First-principles data

1. Ag2Ga2TeSe3 (C2, No. 5): r2SCAN and r2SCAN+rVV10 (remark: signs depend on the cell's orientation) lattice-mediated part of the Pockels coefficient r32 -0.71 pm/V, lattice-mediated part of the Pockels coefficient r43 -0.57 pm/V, lattice-mediated part of the Pockels coefficient r63 -0.51 pm/V, lattice-mediated part of the Pockels coefficient r52 -0.43 pm/V, lattice-mediated part of the Pockels coefficient r41 -0.21 pm/V, lattice-mediated part of the Pockels coefficient r12 0.80 pm/V
2. Cs2CuCl4 (Pnma, No. 62): r2SCAN+rVV10 √⟨u²⟩ per Cartesian component for Cs at 0 K 0.054 Å, √⟨u²⟩ per Cartesian component for Cu at 0 K 0.053 Å, √⟨u²⟩ per Cartesian component for Cl at 0 K 0.071 Å
3. LiHoGe (P-62m, No. 189): DFT (r2SCAN) axial strain εa (%) at a volume strain of 1% 0.39, axial strain εc (%) at a volume strain of 1% 0.23
4. Na4TlIn3O8 (R-3m, No. 166), for T = 300 K: DFT (r2SCAN) lattice component of thermal conductivity (κl) 6.0 W/(m·K), phonon thermal conductivity of the isotopically pure crystal 6.0 W/(m·K), phonon thermal conductivity κph in grains of size 100 nm 4.0 W/(m·K), thermal diffusivity of the lattice 2.2 mm²/s, CV per unit volume 2.77 MJ/(m³ K), heat-capacity-weighted mean anharmonic linewidth relative to frequency (%) 2.8